LaBi3Ni4O12 in P1; r2SCAN+U; K/μ: 2.12; longitudinal acoustic velocity: 5.15 km s⁻¹; sound velocity v_T (shear mode): 2.77 km s⁻¹; Debye-averaged speed of sound: 3.09 km s⁻¹; Debye temperature (Θ_D): 404 K; theoretical minimum κ_L: 1.1 W m-1 K-1
Bi2CmO4At in P4/mmm; DFT (r2SCAN); Cm spin moment magnitude (with SOC): 6.33 μB
YNiGe3 in Cmmm; DFT (r2SCAN); volume-normalised absorption cross-section of a small spherical particle in water over 400–700 nm: 14 μm²/μm³; volume-normalised absorption cross-section of a small spherical particle in water over 700–1350 nm: 4.3 μm²/μm³
LaRhTe in P3m1; DFT (r2SCAN); lightness (L*): 71; CIELAB a*: 4; CIELAB yellow-blue coordinate b*: 5; colour coordinate C* (CIELAB): 7
La2SbP in P4/mmm; r2SCAN+rVV10; interband contribution to ε_2 at 0.5 eV: 9.5; interband contribution to ε_2 at 0.75 eV: 12; interband contribution to ε_2 at 1 eV: 10; interband contribution to ε_2 at 1.25 eV: 9.2; interband contribution to ε_2 at 1.5 eV: 9.5; interband contribution to ε_2 at 2 eV: 8.4
Ba2MgGa4Ge3 in P-4m2; DFT (r2SCAN); rigidity modulus: 22.3 GPa; elastic modulus: 58.2 GPa; Poisson's coefficient ν: 0.30; ρ: 5.62 g/cc; bulk modulus: 49.5 GPa; universal elastic anisotropy index: 1.3
RbCdAlF6 in Imma; DFT (r2SCAN); energy above the hull (EAH): 8 meV per atom; cohesive energy (E_coh): 4.45 eV/atom; ρ: 4.20 g/cc
double perovskite NaGdMgWO6; DFT (r2SCAN); electron effective mass for density of states calculations: 3.1 m₀; electron effective density of states (Nc) at 300 K: 1.4e+20 cm⁻³; CB1–CB2 separation within the CBM spin channel: 0.06 eV; effective hole mass: 7.4 m₀; density-of-states mass m_d* for holes: 7.3 m₀; valence band effective density of states N_v at 300 K: 4.9e+20 cm⁻³
CuAuBe4 in F-43m; DFT (r2SCAN); interband contribution to ε_2 at 3 eV: 12; interband contribution to ε_2 at 5 eV: 9.4
Sc4Co3In in P4/mmm; DFT (r2SCAN); free-carrier plasma energy without interband screening: 3.67 eV; smallest principal value of unscreened ħω_p: 2.91 eV; lowest plasmon energy ħω_pl: 13.34 eV; total solar absorptance of an opaque surface: 50 %; T_lum (film thickness 10 nm): 26 %; hyperbolic window width: 0.00 eV
Ho4IrIn in F-43m; DFT (r2SCAN); free-carrier plasma energy without interband screening: 1.25 eV; lowest plasmon energy ħω_pl: 13.04 eV; total solar absorptance of an opaque surface: 44 %; T_lum (film thickness 10 nm): 27 %; mean interband ε″ (800–2500 nm): 42
Cu3Sn(PO4)4 in Pm; DFT (r2SCAN); net magnetic moment μ: 0.00 μB per atom
Sr2PdZrO6 in P21/c; r2SCAN + spin-orbit coupling; spin splitting ΔE_VB: 0.00 meV; valence-band spin-splitting coefficient α: 0.00 eV Å; conduction-band spin splitting: 0.00 meV; CB spin-splitting coefficient α: 0.00 eV Å
C6H2F4 in C2/c; r2SCAN+rVV10; average net Bader charge per C atom: 0.41 e; average net Bader charge per H atom: 0.12 e; average net Bader charge per F atom: -0.67 e
Mg2IrZn in Pmmn; DFT (r2SCAN); E_form: -0.33 eV/atom
MnTa3Te8 in R3m; r2SCAN+rVV10; average net Bader charge per Mn atom: 0.77 e; average net Bader charge per Ta atom: 1.30 e; average net Bader charge per Te atom: -0.58 e
SrCaTe2 in P63/mmc; r2SCAN+rVV10; volume: 34.6 Å3/atom
NaCu2PSe4 in I-42m; DFT (r2SCAN); conduction-band effective mass parallel to the ab plane: 0.24 m₀; electron mass parallel to the c-axis: 0.20 m₀
Ni4B3 in C2/c; DFT (r2SCAN); 46 component of the elastic stiffness tensor in Voigt notation: -10.5 GPa
Ca2Pt3AuGa4 in P-4m2; DFT (r2SCAN); closest Pt–Ga contact distance: 2.45 angstrom; closest Au–Ga contact distance: 2.55 angstrom; closest Ca–Ga contact distance: 3.30 angstrom
Y2RhSn4 in Amm2; DFT (r2SCAN); number of 4d electrons per yttrium atom in filled states: 2.1; centroid of the occupied Y 4d PDOS (E_F = 0): -2.24 eV; number of 4d electrons per rhodium atom in filled states: 8.5; centroid of the occupied Rh 4d PDOS (E_F = 0): -2.79 eV; number of 5s electrons per tin atom in filled states: 1.4; centroid of the occupied Sn 5s PDOS (E_F = 0): -7.70 eV
Li2Sn in Cmcm, Mössbauer hyperfine parameters of 119Sn; DFT (r2SCAN); δ_IS (Sn, rel. to CaSnO3 or SnO2): 2.07 mm/s; QS(Sn): 2.00 mm/s; EFG V_zz (Sn): -23.9 ×10²¹ V/m²; (V_xx − V_yy)/V_zz at the Sn site: 0.25
Ag5F2 in C2/m; DFT (r2SCAN); closest Ag–F contact distance: 2.24 angstrom; nearest-neighbour spacing d(Ag–Ag): 2.78 angstrom
CsCrPuCl6 in C2; r2SCAN+U+rVV10; closest Cr–Cl contact distance: 2.40 angstrom; closest Pu–Cl contact distance: 2.67 angstrom; closest Cs–Cl contact distance: 3.42 angstrom